| Compound | Symmetry | System | Method | Result |
|---|---|---|---|---|
| tetragonal RhPd6Ni | P4/mmm, No. 123 | - | DFT (r2SCAN) | D(E) averaged from about 0.4 eV below to about 0.4 eV above EF 1.158 states/eV per atom; spin polarisation in the vicinity of the Fermi level -50.87 %; highest spin magnetic moment among all atomic sites 1.211 Bohr magnetons |
| tetragonal Ni5GeSi | P4/mmm, No. 123 | Bi-for-Ge substitution, 1 out of 4 | r2SCAN+SOC | D(E) averaged from about 0.4 eV below to about 0.4 eV above EF 0.393 states/eV per atom |
| orthorhombic ZrTiTa2Si8 | Amm2, No. 38 | - | HSE03 | D(E) averaged from about 0.4 eV below to about 0.4 eV above EF 0.362 states/eV per atom |
| monoclinic ZrTi6Ge4 | C2/m, No. 12 | Si-for-Ge substitution (10-fold site), 1 out of 12 | hybrid DFT (HSE06) | D(E) averaged from about 0.4 eV below to about 0.4 eV above EF 0.637 states/eV per atom |
| Hf3Ni4As4 | P1 | Si substituting for As (site 1 of 4), 1 in 12 | DFT (PBEsol) | D(E) averaged from about 0.4 eV below to about 0.4 eV above EF 0.380 states/eV per atom |
| Nb2CP | P63/mmc | As substituting for P, 12.5% As | DFT (r2SCAN) | D(E) averaged from about 0.4 eV below to about 0.4 eV above EF 0.328 states/eV per atom |
| trigonal Sr6RhGa2 | P31m, No. 157 | neutral Sr vacancy (11-fold site), supercell of 27 atoms | DFT (PBEsol) | D(E) averaged from about 0.4 eV below to about 0.4 eV above EF 0.739 states/eV per atom |
| cubic Ti4Co7Ge6 | Im-3m, No. 229 | Ga-for-Co substitution (6-fold site), 1 out of 14 | DFT-LDA | D(E) averaged from about 0.4 eV below to about 0.4 eV above EF 0.914 states/eV per atom |
| rhombohedral AgGaTe2 | R3m, No. 160 | Sb-for-Te substitution (next to 1 Ag and 3 Ga), 1 out of 14 | DFT (r2SCAN) | D(E) averaged from about 0.4 eV below to about 0.4 eV above EF 0.208 states/eV per atom |
| Ru7Ge2Si5 | P4/mmm | Ga substituting for Si (site 2 of 3), 20% Ga | r2SCAN+rVV10 | D(E) averaged from about 0.4 eV below to about 0.4 eV above EF 0.194 states/eV per atom |
| cubic Cs2MoBr6 | Fm-3m, No. 225 | In-for-Mo substitution, 1 out of 4 | DFT (r2SCAN) | D(E) averaged from about 0.4 eV below to about 0.4 eV above EF 0.295 states/eV per atom; spin polarisation in the vicinity of the Fermi level 90.69 %; net magnetic moment of the simulation cell (spin only) 5 Bohr magnetons; highest spin magnetic moment among all atomic sites 1.407 Bohr magnetons |
| Pt5S2Se6Te2 | P1 | Bi substituting for Te (site 1 of 2), 1 in 4 | HSE06+D3(BJ) | D(E) averaged from about 0.4 eV below to about 0.4 eV above EF 0.142 states/eV per atom |